Computed values

crystal & space group & system & method & remark & result \\
\hline
Mo₂Se₂TeS & - & sheet, +1.5% biaxial strain in its plane & DFT (PBE) & - & min. optical phonon freq. at Γ (imag. as negative) 94.77 cm⁻¹ \\
Pt3Cd3Zn2 & Pmm2 & - & DFT (PBEsol) & - & D(E) averaged from about 0.2 eV below to about 0.2 eV above E_F 0.396 states/eV per atom \\
trigonal AlGaPAs & P3m1 & +1% biaxial strain in the (0001) plane, other dimensions held & GLLB-SC & - & harmonic mean of the directional hole effective masses 0.244 mₑ \\
CaF2-type cobalt disilicide & - & +2% uniaxial strain along [111] & DFT-LDA & - & calculated electronic band gap 0.00 eV \\
cubic Ge₅SiN₈ & F4̄3m & +1% biaxial strain in the (111) plane & PET-MAD-S 1.6 (machine-learned potential) & - & atomic volume 9.7 Å3/atom \\
orthorhombic HfMoS₄ & Cmmm & - & DFT (PBE) & - & heat of formation -0.95 eV per atom \\
rhombohedral Al₂MgS₂Se₂ & R3̄m & -1.6% biaxial strain in the (0001) plane & MACE-MPA-0+D3(BJ) (machine-learned potential) & without LO-TO splitting & maximum zone-center phonon frequency (no LO-TO splitting) 572 cm⁻¹ \\
tetragonal PtBe₁₂ & I4/mmm & +0.75% uniaxial strain along [001] & r2SCAN meta-GGA & - & calculated electronic band gap 0.00 eV \\